Computed values

PBEsol on rescaled r²SCAN geometries predicts that an extra Ar atom in amorphous WSi2 (in one cell, at the highest saddle of the easiest endless path, with nearby atoms W 2.59, Si 2.61, Si 2.62, Si 2.65, Si 2.70, W 3.21, W 3.32 Å away, without zero-point energy) (remark: not checked against measurements; a site's energy may be too low, if the glass itself settled; a most stable site has a host atom moved to another place, and a lower one may have been missed; for H in metallic glasses such barriers are mostly above the measured ones; a learned potential made the glass) has an activation energy of diffusion of 4.98 eV.
rev-vdW-DF2//r²SCAN+rVV10 gives the ligand transfer F* + Si(CH3)3(NMe2) → NMe2* + SiF(CH3)3, which hands NMe2 to a top Ga atom (originally bonded to 3 F and 2 O) on fluorinated β-Ga2O3(010), with 11.6 F per nm² (1.37 nm² cell) (remark: r2SCAN+rVV10 missed its lab check on barriers; the surface is metastable, as it has a lower form) an activation barrier (from the adsorbed state) of 1.03 eV, a transition-state energy (relative to the separated reactants) of -0.52 eV and a reverse barrier (from the adsorbed products) of 0.43 eV.
PBEsol at r²SCAN's lattice predicts that the H interstitial (H_i) in cubic BAs (defect charge +1, Cs point symmetry) has a bond length H-B (at the defect, 64-site cell, one k-point) of 1.258 Å.
r²SCAN+rVV10 predicts that one adsorbed Os atom on the bare (100) surface of MgO (remark: this method missed its lab check on metal adatoms; functionals disagree on its spin) has an adsorption energy from the free atom (negative if bound) of -1.901 eV.
HSE06//r²SCAN+rVV10 predicts that initially bare Si(100), with buckled dimers (p(2×2)), after adsorbing 3.4 I per nm² (1.18 nm² cell) (remark: r2SCAN+rVV10 missed its lab check on level shifts) has a shift of the vacuum level from the unmodified surface (against the potential deep in the slab) of 0.19 eV.
HSE06 predicts that interstitial As in monoclinic HfO2 [P21/c] (charge +3) has an on-site force constant of As (softest direction) of 27.9 eV/Å², an on-site force constant of As (intermediate direction) of 35.1 eV/Å² and an on-site force constant of As (stiffest direction) of 47.0 eV/Å².
HSE06 gives interstitial Ge near the interface of HfO2/SiO2 on Si0.75Ge0.25(001) strained to Si (0.3 Å into the Si0.75Ge0.25 from interface 4, the lower (001) face of Si0.75Ge0.25 against SiO2, bonded to 3 Ge + 2 Si at charge +2, bonded to 1 Ge + 1 H + 1 Si at charge -1, Fermi level at the VBM of Si0.75Ge0.25, against Ge) (remark: one site in one model; not checked against measurements) a formation energy (charge +2) of 2.58 eV and a formation energy (charge +1) of 2.55 eV.
HSE06 predicts that an Al atom (bonded to 4 O at 1.77 to 1.90 Å and 1 F at 1.96 Å; bonded to the added F; 1.8 Å into the amorphous Al2O3 from the interface at the Ga face (0001) of Al0.25Ga0.75N) at a Ga dangling bond (backed by three N) with added F (charge 0; 0.2 Å into the Al0.25Ga0.75N from the interface at the Ga face (0001) of Al0.25Ga0.75N) in a stack of Al2O3/Al0.25Ga0.75N(0001) stack (remark: one small model of the interface; the glass has partly ordered) has an intrinsic-atomic-orbital (IAO) charge of Al (ground state) of 1.34 e.
r²SCAN+rVV10 gives Ti_4 on clean rutile TiO2(110) (best structure from the search, no reaction with the substrate) (remark: this method missed its lab check; a larger cell may hold a lower, longer shape; rests on an intact structure that is metastable against reacting with the surface; its magnetic state differs between methods; depends on the slab's thickness) an energy per atom relative to the bulk metal of -0.08 eV, a binding energy per atom against free atoms (positive if bound) of 4.95 eV and an energy to split into adsorbed clusters of 2 and 2 atoms of -0.29 eV.
r2SCAN predicts that Mn on the Ta site (MnTa) in tantalum nitride Ta5N6 [#193] (most favorable crystallographically distinct site) (remark: not checked against measurements; the ideal crystal is unstable in this method; a structure wasn't relaxed in its final electronic state; the lone guest isn't fully relaxed) has a solution energy (against bulk Mn and bulk Ta) of 0.18 eV.
r²SCAN+rVV10//rev-vdW-DF2 predicts that the reaction Hf(NH)I* + H* → Hf(NH)* + HI* on Hf/N-terminated HfN(100) (remark: the same calculation in rev-vdW-DF2 missed its lab check; freeing the products takes more than this barrier; probably too high; only an estimate, as no saddle converged; a reactant or product has no intact minimum) has an activation barrier from the separately adsorbed reactants of 3.66 eV.
PBEsol ΔSCF on r²SCAN+rVV10 geometries gives a surface Al atom (bonded to 3 O, and to Cl of the adsorbate; 0.5 Å above the adsorbate-free surface's top heavy atom; one of 2 alike) beside reacted SiCl2 (split into Si (on O) and 2 × Cl (on Al)) on pristine α-Al2O3(0001) (surface concentration Γ = 0.73 nm⁻²) (remark: its lab check passed, but had no case like this; its calibration, in a metal, may not carry over; other products may be lower) a core-level Al 2p3/2 binding energy (from the vacuum level of the adsorbate-free surface, calibrated to one measured line) of 78.24 eV.
r²SCAN+rVV10 gives NH2 on hexagonal La2O3(0001) fluorinated to 15.0 F per nm² (non-dissociative adsorption, θ = 0.83 nm⁻²) (remark: one of several forms of this termination; the surface is metastable, as it has a lower form) a net Bader charge on the adsorbate of 0.06 e, a vacuum level shift on adsorption of -0.81 eV and a magnitude of the adsorbate's Hirshfeld spin moment of 0.95 μB.
G0W0@ωB97X-D3(BJ)//ωB97X-D3(BJ) gives gaseous Se(OH)(OtBu) (name: (tert-butoxo)(hydroxo)selenium) (remark: not checked against measurements) a binding energy of occupied level 15 (counted from the highest, with levels of like energy grouped) of 21.8 eV, a binding energy of occupied level 16 (counted from the highest, with levels of like energy grouped) of 22.6 eV, a binding energy of occupied level 17 (counted from the highest, with levels of like energy grouped) of 25.3 eV, a binding energy of occupied level 18 (counted from the highest, with levels of like energy grouped) of 30.9 eV and a binding energy of occupied level 19 (counted from the highest, with levels of like energy grouped) of 31.7 eV.
DD-PBE0 on HSE06 geometries predicts that the Bi–vacancy pair (E center) (BiGe–VGe) in diamond-cubic Ge (at the measured lattice, charge 0, spin 1/2, about Cs symmetry, nucleus: Bi with 3 Ge at 2.76 to 2.77 Å, part of the defect, 3.28 Å from the atom with the most spin) (remark: probably depends on the cell's size; sensitive to the k-mesh; rough, as it's sensitive to the k-mesh; the isotropic part lacks core polarization) has an isotropic ²⁰⁹Bi hyperfine coupling a of 15.7 MHz and an axial ²⁰⁹Bi hyperfine coupling b (A∥ = a + 2b) of 4.82 MHz.
harmonic transition-state theory on RPBE//rev-vdW-DF2 gives the reaction Ni(C2H5)Cl* → Ni(C2H4)Cl* + H* on Ni(111) a log10 of the forward rate constant in s⁻¹ (200 °C) of 5.2, a log10 of the forward rate constant in s⁻¹ (300 °C) of 6.4, a log10 of the forward rate constant in s⁻¹ (400 °C) of 7.3 and a log10 of the backward rate constant in s⁻¹ (300 °C, per site at unit coverages) of 3.4.
LAK on r²SCAN geometries predicts that a Zn atom (bonded to 4 O; 2.66 Å from the defect) at an O vacancy with one H 2.7 Å away (charge -1; as H on metal; the missing O was bonded to 1 In, 1 Ga and 1 Zn; the metals nearest to the vacant site are In at 1.3 Å, Ga at 1.6 Å, Zn at 2.7 Å, In at 3.1 Å and Ga at 3.4 Å) in amorphous InGaZnO4 cooled from the melt at 270 K/ps (remark: such values missed their lab check; a learned potential made the glass; metals trap two of the electrons, and in HSE06 such forms are almost never as stable as charge +1) has a quadrupole coupling C_Q of ⁶⁷Zn of -21.8 MHz.
r2SCAN predicts that the C–H complex (C_N–H_i) in wurtzite AlN (charge +4, C1 symmetry, atom: the defect's H, with 1 C as neighbours) (remark: the structure may be metastable in r2SCAN) has an on-site force constant (stiffest axis, with all other atoms held) of 34.9 eV/Å², an on-site force constant (middle axis, with all other atoms held) of 6.13 eV/Å², an on-site force constant (softest axis, with all other atoms held) of 4.26 eV/Å² and a harmonic zero-point energy with H less that with D of 96 meV.
r²SCAN ΔSCF predicts that an O atom (neighbours Ga at 1.80 Å (which has 4 O), Ga at 1.89 Å (4 O), Zn at 2.14 Å (5 O)) in non-crystalline In–Ga–Zn oxide with [In]:[Ga]:[Zn] = 2:3:1 (pristine, quenched model 7) (remark: not checked against measurements; a learned potential made the glass) has a core-level O 1s binding-energy shift (relative to its element's mean in the defect-free film) of -0.44 eV.
HSE06 ΔSCF gives a Zr atom (bonded to 7 O at 1.99 to 2.70 Å; 6.2 Å from the defect's centre; 1.3 Å into the orthorhombic Hf0.5Zr0.5O2 from the interface) at interstitial H (charge +1; 2.1 Å into the amorphous SiO2 from the interface) in a stack of orthorhombic Hf0.5Zr0.5O2(100) on amorphous SiO2 (remark: atoms' shifts narrowly missed their lab check; one small model of the interface; the alloy is an ordered stand-in) a core-level Zr 3d binding-energy shift (relative to the mean line inside the orthorhombic Hf0.5Zr0.5O2 without the defect) of 0.45 eV.
ωB97M-V//ωB97X-D3(BJ) predicts that the gas-phase reaction HfI4 + B(OH)(OSiH3)2 → Hf(OB(OSiH3)2)I3 + HI (second reactant: a molecular model of boron's hydroxyl; surface modeled: silica) (remark: not checked against measurements; the new group bends back onto the metal, which a surface may not allow) has a Gibbs energy of reaction at 100 °C and 1 bar of -14.2 kJ/mol, a Gibbs energy of reaction at 200 °C and 1 bar of -11.6 kJ/mol, a Gibbs energy of reaction at 300 °C and 1 bar of -9.2 kJ/mol and a Gibbs energy of reaction at 400 °C and 1 bar of -6.7 kJ/mol.
HSE06 on r²SCAN geometries gives a Zn atom (bonded to 4 O and 1 H; to 5 O without the defect; 1.68 Å from the defect) at interstitial H (charge -1; as H on metal; nearest metals Zn at 1.7 Å, Zn at 1.7 Å, In at 3.2 Å, In at 3.2 Å and Zn at 3.5 Å) in amorphous In-Ga-Zn oxide (In:Ga:Zn = 2:1:2) (remark: such values missed their lab check; a learned potential made the glass; usually not the lowest form at this charge) a quadrupole coupling C_Q of ⁶⁷Zn of -19.0 MHz.
G0W0@ωB97X-D3(BJ)//ωB97X-D3(BJ) gives gaseous POCl2 (name: dichlorooxophosphorus) (remark: not checked against measurements) a binding energy of occupied level 19 (counted from the highest, with levels of like energy grouped) of 31.5 eV.
rev-vdW-DF2 predicts that cleavage of Si2H6* into SiH3SiH2* + H* on a NbSi2(10-12) slab terminated by Si and pre-covered by 7.8 CH3 per nm² (supercell area of 1.53 nm²) (remark: not checked against measurements; the surface itself rearranges; an adsorbed state may be short-lived; it may split as it lands; the layer rearranges into a higher form than its reference, and a lower one may exist; may include a further rebuilding of the surface) has a reaction energy (each species adsorbed separately) of -0.77 eV.